Simulation summary

| crystal | space group | case | functional | mean specific surface energy [J/m^2] | tensile surface stress averaged over both faces and all in-plane directions [N/m] |
|---|---|---|---|---|---|
| Mn | P4132 | (111) surface, ending in 3 Mn over Mn and, on the other side, ending in 3 Mn over 3 Mn and 3 Mn | r²SCAN | 1.87 | 0.6 |
| CaCu5-type YCo5 (0001) | - | terminated by 3 Co over YCo2 and, on the other side, terminated by YCo2 over 3 Co | r²SCAN | 2.24 | 0.4 |
| orthorhombic Nb5B6 (021) | Cmmm | terminated by a half-occupied layer of Nb over B and, on the other side, terminated by a half-occupied layer of Nb over Nb, Nb, Nb and Nb | r²SCAN | 3.80 | 2.5 |
| Ti3SnO8 | Immm | (011) surface, ending in 2 O over 2 Ti and, on the other side, ending in 2 O over TiSn | r²SCAN | 1.01 | 0.2 |